## Al(C$_2$H$_5$)$_3$Br* dissociation into Al(C$_2$H$_5$)$_2$Br* and C$_2$H$_5$* on the Al/Sc-terminated Al$_3$Sc(111) surface
RPBE//rev-vdW-DF2 results
remark: this method puts whole depositions too far uphill
reaction energy (each species adsorbed separately): -0.36 eV

## ruthenium metal (P6$_3$/mmc), shear displacement of 1/3[1-100] across the (0001) slip plane
RPBE on r2SCAN geometries results
remark: not checked against measurements
unstable stacking fault energy (relaxed only along the normal): 916 mJ/m²
fault energy after the whole slip (relaxed only along the normal): 593 mJ/m²

## gas-phase activation of CH$_3$CH$_2$I by Ir(acac)(CO) to give the oxidative-addition product Ir(C$_2$H$_5$)(acac)I(CO), acac: acetylacetonate
transition-state theory with Eckart tunneling on ωB97M-V//ωB97X-D3(BJ) results
remark: this method missed its lab check on rates; overstated, as the saddle lies below the reactants; may be far slower at low pressure; backside and radical paths weren't searched
log10 of the rate constant in cm³ molecule⁻¹ s⁻¹ (100 °C, high-pressure limit): -9.7
log10 of the rate constant in cm³ molecule⁻¹ s⁻¹ (200 °C, high-pressure limit): -10.4
log10 of the rate constant in cm³ molecule⁻¹ s⁻¹ (300 °C, high-pressure limit): -11.2
log10 of the rate constant in cm³ molecule⁻¹ s⁻¹ (400 °C, high-pressure limit): -11.8

## molybdenum tetrabromide (C2/m)
optB88-vdW//rev-vdW-DF2 results
remark: not checked against measurements; open d shells are described poorly without a U
harmonic enthalpy of formation at 298 K (from solid Mo and Br2 gas at 1 bar): -0.837 eV/atom

## SiN(C(CH3)(NCH3))(CH3) adsorbed on Cu(111)
rev-vdW-DF2 results
net Bader charge on the adsorbate: 0.25 e
work function change on adsorption (one adsorbate per 0.9 nm²): -1.86 eV
highest harmonic wavenumber of the adsorbate: 3078 cm-1

## CaGa (Cmcm), r2SCAN structure, axes a < c < b
r²SCAN results
remark: the lattice has imaginary phonons at 295 K in one or more functionals
product ρλ of resistivity and mean free path (constant mean free path, along a): 9.49 ×10⁻¹⁶ Ω m²
product ρλ of resistivity and mean free path (constant mean free path, along b): 37.1 ×10⁻¹⁶ Ω m²
product ρλ of resistivity and mean free path (constant mean free path, along c): 31.9 ×10⁻¹⁶ Ω m²
product ρλ of resistivity and mean free path (constant mean free path, from the conductivity's mean over directions): 18.3 ×10⁻¹⁶ Ω m²

## otherwise clean Si(001)-2×1 with its in-plane lattice constant strained by −1.5%, reaction H* + H* → H2(g) (recombinative desorption) at neighbouring atoms of two dimers in one row (Si-H and Si-H), surface supercell of 2.29 nm²
HSE06-D3(BJ)//r2SCAN+rVV10 results
remark: r2SCAN+rVV10 missed its lab check on barriers; a state with two lone dangling bonds may have a lower, spin-polarized form
activation barrier: 2.05 eV
reverse barrier (from the adsorbed products): 0.36 eV

## [Mg(C$_2$H$_6$O$_7$P$_2$)(H$_2$O)$_4$] in water, octahedral, singlet, ligand bound by 2 phosphoryl O, protonated at alcohol O and phosphoryl O ×2; ligand, in any protonation state: 1-hydroxyethane-1,1-diphosphonate
ωB97M-V/SMD//B3LYP-D4 with no outer waters results
intrinsic atomic orbital charge on Mg: 1.65 e
intrinsic atomic orbital charge on the 1-hydroxyethane-1,1-diphosphonate ligand: -1.79 e
mean intrinsic atomic orbital charge per water ligand: 0.03 e
intrinsic atomic orbital charge on the most positive H: 0.432 e

## gas-phase ion-pair formation e⁻ + Ru(acac)2 → Ru(acac)⁺ + acac⁻ + e⁻, acac: acetylacetonato
ωB97M-V//ωB97X-D3(BJ) results
remark: not checked against measurements
thermochemical threshold energy at 0 K: 8.25 eV

## pseudomorphic In0.5Ga0.5P on GaAs(001), Ga atom (bonded to 4 P at 2.38 to 2.39 Å; 2.1 Å into the In0.5Ga0.5P from the interface) in a stack
HSE06 ΔSCF results
remark: atoms' shifts narrowly missed their lab check; one small model of the interface; the alloy is an ordered stand-in; includes this model's interface dipole
core-level Ga 2p binding-energy shift (relative to the mean line inside the GaAs): 0.13 eV

## amorphous InGaZnO_x (In/Ga/Zn molar ratio 2/1/1), O atom (neighbours In at 2.06 Å (which has 5 O), In at 2.10 Å (5 O), In at 2.13 Å (6 O); 2.87 Å from the defect) at an O vacancy holding one H (charge -1; as H on metal; the missing O was bonded to 3 In and 1 Ga; nearest metals In at 1.8 Å, In at 2.4 Å, Ga at 2.6 Å, In at 3.5 Å and In at 3.6 Å)
r²SCAN results
remark: not checked against measurements; a learned potential made the glass; it may ionize in a larger cell; metals trap two of the electrons, and in HSE06 such forms are almost never as stable as charge +1; includes a lasting rearrangement of the glass; without the cell's charged background, about 0.2 eV higher per unit of positive charge; with the core hole its sign may differ
initial-state O 1s binding-energy shift (relative to its element's mean in the defect-free film): -0.31 eV
initial-state O 1s binding-energy shift (relative to the same atom without the defect): -0.68 eV

## ordered Ge$_{0.25}$Si$_{0.75}$ (P-4m2), chromium substituting for silicon, at the 2g position of the ordered alloy, a site surrounded by 2 Si and 2 Ge atoms at 2.38 Å on average, under growth where the defect forms most readily, with Cr and Si chemical potentials of -0.79 and 0 eV relative to their elemental values
r2SCAN with HSE06 band edges results
remark: not checked against measurements
formation energy with Fermi level at valence band top (charge 0): 2.91 eV
formation energy with Fermi level at valence band top (charge -1): 3.81 eV
formation energy with Fermi level in mid gap: 2.91 eV

## H-terminated Al$_{0.25}$Ga$_{0.75}$N(0001), reaction H* + H* → H2(g) (recombinative desorption) at two neighbouring top atoms (Ga-H and Ga-H), θ_H = 0.75 ML, cell area 1.04 nm²
RPBE//r2SCAN+rVV10 results
remark: not checked against measurements; one random arrangement of the alloy
reaction energy (to the separated products): 1.98 eV
reaction energy (to the adsorbed products, before desorption): 2.00 eV
desorption energy of the gaseous product: -0.02 eV

## hydroxylated monoclinic ZrO2(-111), with 4.5 bridging OH per nm², H2 adsorbed on a full inhibitor layer of acetic acid (bound by AcOH + OH* → C2H3O2* + H2O; 4.5 per nm²), 1.33 nm² cell
ωB97M-V//r2SCAN+rVV10 results
remark: r2SCAN+rVV10 missed its lab check on layers' densities and losses
molecular adsorption energy (negative if bound): -0.25 eV

## monoclinic HfO2 (P21/c), interstitial Ni, charge +2
r²SCAN results
Bader charge of O (one atom 3.4 Å from the defect's centre): -1.36 e
Bader charge of O (mean over 2 atoms 4.1 Å from the defect's centre): -1.34 e

## CH$_2$CCH$_2$ on N-terminated ε-TaN(10-11)
detailed balance with unit sticking on rev-vdW-DF2 results
remark: this method missed its lab check on binding energies
log10 of the desorption rate constant in s⁻¹ (200 °C): -18.1
log10 of the desorption rate constant in s⁻¹ (300 °C): -11.8
log10 of the desorption rate constant in s⁻¹ (400 °C): -7.4